First-principles data

Compound	Symmetry	System	Theory	Remark	Net spin moment of the cell [μB]	Largest spin moment on one atom [μB]
SnGe₆STe₆	Cm	neutral vacant Te site (site 5 of 6), 42-atom simulation cell	HSE06	doubtful	0.500	0.056
BaZnP₂O₇ (barium zinc pyrophosphate)	P1̄	Lu incorporated on the Ba sublattice, 1/4 substitution	r2SCAN	-	1	0.103
Nb2VPd9	P4/mmm	Mo substituting for Nb, 1 in 4	r2SCAN	-	7.766	2.310
magnesium palladium oxide MgPd₃O₆	Cmmm	neutral vacant Mg site, 40-atom simulation cell	r2SCAN+rVV10	-	2	0.255
Sr₄OCl₆ (strontium oxychloride)	P6₃mc	neutral vacant Cl site (4-fold site), 44-atom simulation cell	r2SCAN+D4	-	1	0.025
BaUSi₂O₈	Cmcm	In incorporated on the Si sublattice, 1/4 substitution	PBEsol+U	-	0.993	0.199
Cd3Zn5S5Se3	Pm	Bi substituting for Se (next to 3 Cd and 1 Zn), 1 in 6	optB86b-vdW	doubtful	0.095	0.028
SrGa₂O₄ (strontium gallate)	Ama2	N incorporated on the O sublattice (site 1 of 3), 1/24 substitution	r2SCAN+D3(BJ)-ATM	-	1	0.655